At the LAK on r2SCAN geometries level, an In atom (with a share of the trapped electrons; neighbours O at 2.17, 2.18, 2.22 and 2.25 Å; nearest metal In at 2.94 Å; 3.19 Å from the defect) at interstitial H (charge -1; as a hydroxyl; nearest metals Zn at 2.2 Å, Ga at 2.2 Å, Ga at 2.6 Å, Zn at 2.8 Å and In at 3.1 Å) in InGaZnO4 in the amorphous state (remark: such values missed their lab check, which had only other elements; a learned potential made the glass; metals trap two of the electrons, and in HSE06 such forms are almost never as stable as charge +1; includes a lasting rearrangement of the glass) shows a quadrupole coupling constant C_Q of ¹¹⁵In of 244 MHz and a η_Q of 0.47.